Calculated properties

DFT-r2SCAN run on Ti3AlC2 (P63/mmc) finished: EFG tensor eigenvalue V_zz for Al = -4.38 ×10²¹ V/m², asymmetry parameter of the electric field gradient at Al = 0.00, magnitude of C_Q(Al) = 15.5 MHz, highest nuclear quadrupole resonance frequency of aluminum = 4.66 MHz, EFG tensor eigenvalue V_zz for C = 0.48 ×10²¹ V/m², asymmetry parameter of the electric field gradient at C = 0.00
DFT-r2SCAN run on YbCuAl2 (R-3m) finished: EFG tensor eigenvalue V_zz for Al = -0.90 ×10²¹ V/m², asymmetry parameter of the electric field gradient at Al = 0.71, magnitude of C_Q(Al) = 3.18 MHz, highest nuclear quadrupole resonance frequency of aluminum = 0.883 MHz
DFT-r2SCAN run on LaYNi₂Ge₂ (P3̄m1) finished: EFG tensor eigenvalue V_zz for La = -9.50 ×10²¹ V/m², asymmetry parameter of the electric field gradient at La = 0.00, magnitude of C_Q(La) = 47.3 MHz, highest nuclear quadrupole resonance frequency of lanthanum = 10.1 MHz, EFG tensor eigenvalue V_zz for Y = -1.86 ×10²¹ V/m², asymmetry parameter of the electric field gradient at Y = 0.00
r2SCAN+U+rVV10 run on MnGa₂Br₆Cl₂ (C2/m) finished: EFG tensor eigenvalue V_zz for Mn = 0.81 ×10²¹ V/m², asymmetry parameter of the electric field gradient at Mn = 0.78, magnitude of C_Q(Mn) = 6.45 MHz, highest nuclear quadrupole resonance frequency of manganese = 1.77 MHz, EFG tensor eigenvalue V_zz for Ga = -4.35 ×10²¹ V/m², asymmetry parameter of the electric field gradient at Ga = 0.18
DFT-r2SCAN run on Y₂RuAlC (P4/mmm) finished: EFG tensor eigenvalue V_zz for Y = -14.1 ×10²¹ V/m², asymmetry parameter of the electric field gradient at Y = 0.72, EFG tensor eigenvalue V_zz for Ru = -22.4 ×10²¹ V/m², asymmetry parameter of the electric field gradient at Ru = 0.00, magnitude of C_Q(Ru) = 249 MHz, highest nuclear quadrupole resonance frequency of ruthenium = 74.6 MHz
DFT-r2SCAN run on SrAg(SeO3)2 (C2/c) finished: EFG tensor eigenvalue V_zz for Se = -34.5 ×10²¹ V/m², asymmetry parameter of the electric field gradient at Se = 0.13
DFT-r2SCAN run on Ag₆ClF₅ (C2/m) finished: EFG tensor eigenvalue V_zz for Cl = -1.45 ×10²¹ V/m², asymmetry parameter of the electric field gradient at Cl = 0.26, magnitude of C_Q(Cl) = 2.86 MHz, highest nuclear quadrupole resonance frequency of chlorine = 1.45 MHz
r2SCAN+U run on Cd₂MnPuO₆ (R3̄) finished: EFG tensor eigenvalue V_zz for O = 5.25 ×10²¹ V/m², asymmetry parameter of the electric field gradient at O = 0.93, magnitude of C_Q(O) = 3.25 MHz, highest nuclear quadrupole resonance frequency of oxygen = 0.870 MHz
DFT-r2SCAN run on CeTcSi (Pnma) finished: EFG tensor eigenvalue V_zz for Tc = 8.65 ×10²¹ V/m², asymmetry parameter of the electric field gradient at Tc = 0.46, magnitude of C_Q(Tc) = 27.0 MHz, highest nuclear quadrupole resonance frequency of technetium = 4.42 MHz, EFG tensor eigenvalue V_zz for Si = -1.95 ×10²¹ V/m², asymmetry parameter of the electric field gradient at Si = 0.97
r2SCAN+U run on (H₃O)K₂UO₂(C₂O₄)₂(HSeO₃)·H₂O (P1̄) finished: EFG tensor eigenvalue V_zz for U = 110 ×10²¹ V/m², asymmetry parameter of the electric field gradient at U = 0.09, EFG tensor eigenvalue V_zz for Se = -36.7 ×10²¹ V/m², asymmetry parameter of the electric field gradient at Se = 0.25
DFT-r2SCAN run on Cu₂V₇S₁₂ (P1̄) finished: EFG tensor eigenvalue V_zz for Cu = 1.71 ×10²¹ V/m², asymmetry parameter of the electric field gradient at Cu = 0.85, magnitude of C_Q(Cu) = 9.12 MHz, highest nuclear quadrupole resonance frequency of copper = 5.08 MHz
DFT-r2SCAN run on MgGa₂SnO₆ (R3) finished: EFG tensor eigenvalue V_zz for Mg = 0.62 ×10²¹ V/m², asymmetry parameter of the electric field gradient at Mg = 0.00, magnitude of C_Q(Mg) = 2.96 MHz, highest nuclear quadrupole resonance frequency of magnesium = 0.888 MHz, EFG tensor eigenvalue V_zz for Sn = 3.76 ×10²¹ V/m², asymmetry parameter of the electric field gradient at Sn = 0.00
r2SCAN+U run on Tl₂Pu₂Br₇ (Cmmm) finished: EFG tensor eigenvalue V_zz for Tl = 1.32 ×10²¹ V/m², asymmetry parameter of the electric field gradient at Tl = 0.37
DFT-r2SCAN run on Cs₃PO₃S (P2₁/m) finished: EFG tensor eigenvalue V_zz for P = 3.53 ×10²¹ V/m², asymmetry parameter of the electric field gradient at P = 0.11, EFG tensor eigenvalue V_zz for S = 14.4 ×10²¹ V/m², asymmetry parameter of the electric field gradient at S = 0.02, magnitude of C_Q(S) = 24.2 MHz, highest nuclear quadrupole resonance frequency of sulfur = 12.1 MHz
DFT-r2SCAN run on SrInIO6 (P-31c) finished: EFG tensor eigenvalue V_zz for O = 13.9 ×10²¹ V/m², asymmetry parameter of the electric field gradient at O = 0.41, magnitude of C_Q(O) = 8.58 MHz, highest nuclear quadrupole resonance frequency of oxygen = 2.50 MHz
DFT-r2SCAN run on Sr₂PdSn₂ (C2/m) finished: EFG tensor eigenvalue V_zz for Pd = 5.35 ×10²¹ V/m², asymmetry parameter of the electric field gradient at Pd = 0.22, magnitude of C_Q(Pd) = 85.4 MHz, highest nuclear quadrupole resonance frequency of palladium = 25.4 MHz
r2SCAN+rVV10 run on BaIn₂Sb₄ (Pnma) finished: EFG tensor eigenvalue V_zz for Ba = 1.05 ×10²¹ V/m², asymmetry parameter of the electric field gradient at Ba = 0.45, magnitude of C_Q(Ba) = 6.01 MHz, highest nuclear quadrupole resonance frequency of barium = 3.10 MHz
DFT-r2SCAN run on Sr₇Sn₃N₂ (Cmmm) finished: EFG tensor eigenvalue V_zz for N = 0.99 ×10²¹ V/m², asymmetry parameter of the electric field gradient at N = 0.29, magnitude of C_Q(N) = 0.488 MHz, highest nuclear quadrupole resonance frequency of nitrogen = 0.401 MHz
DFT-r2SCAN run on Ca₂Pd₆As₂P₃ (I4/mmm) finished: EFG tensor eigenvalue V_zz for Ca = -0.31 ×10²¹ V/m², asymmetry parameter of the electric field gradient at Ca = 0.00, magnitude of C_Q(Ca) = 0.306 MHz, highest nuclear quadrupole resonance frequency of calcium = 0.065 MHz, EFG tensor eigenvalue V_zz for As = 10.5 ×10²¹ V/m², asymmetry parameter of the electric field gradient at As = 0.00
DFT-r2SCAN run on Cu₃Zn (I4/mmm) finished: EFG tensor eigenvalue V_zz for Zn = -0.20 ×10²¹ V/m², asymmetry parameter of the electric field gradient at Zn = 0.00, magnitude of C_Q(Zn) = 0.604 MHz, highest nuclear quadrupole resonance frequency of zinc = 0.181 MHz
DFT-r2SCAN run on CaRuIrC₂ (I4̄m2) finished: EFG tensor eigenvalue V_zz for Ca = -2.45 ×10²¹ V/m², asymmetry parameter of the electric field gradient at Ca = 0.00, magnitude of C_Q(Ca) = 2.41 MHz, highest nuclear quadrupole resonance frequency of calcium = 0.517 MHz, EFG tensor eigenvalue V_zz for Ru = 9.34 ×10²¹ V/m², asymmetry parameter of the electric field gradient at Ru = 0.00
DFT-r2SCAN run on Sc₃Ni₂Cu (P4/mmm) finished: EFG tensor eigenvalue V_zz for Cu = -0.10 ×10²¹ V/m², asymmetry parameter of the electric field gradient at Cu = 0.00, magnitude of C_Q(Cu) = 0.553 MHz, highest nuclear quadrupole resonance frequency of copper = 0.277 MHz
DFT-r2SCAN run on SrCaZn₂ (P4/mmm) finished: EFG tensor eigenvalue V_zz for Sr = 2.50 ×10²¹ V/m², asymmetry parameter of the electric field gradient at Sr = 0.00, magnitude of C_Q(Sr) = 18.5 MHz, highest nuclear quadrupole resonance frequency of strontium = 3.08 MHz, EFG tensor eigenvalue V_zz for Ca = -0.28 ×10²¹ V/m², asymmetry parameter of the electric field gradient at Ca = 0.00
r2SCAN+U run on Sc₂CrVO₆ (R3) finished: EFG tensor eigenvalue V_zz for Cr = -0.037 ×10²¹ V/m², asymmetry parameter of the electric field gradient at Cr = 0.00, magnitude of C_Q(Cr) = 0.135 MHz, highest nuclear quadrupole resonance frequency of chromium = 0.067 MHz, EFG tensor eigenvalue V_zz for V = 8.06 ×10²¹ V/m², asymmetry parameter of the electric field gradient at V = 0.00